Computed values

r2SCAN meta-GGA predicts that S substituting for P at an undissociated screw dislocation in indium phosphide [F-43m] (Burgers vector 1/2⟨110⟩, line along ⟨110⟩, core structure: glide set, reconstructed with a double period, one defect per 16.7 Å of line) has a distance from S to its nearest atom (in the bulk, charge +1) of 2.65 Å and a Löwdin charge of S (in the bulk, charge +1) of -0.28 e.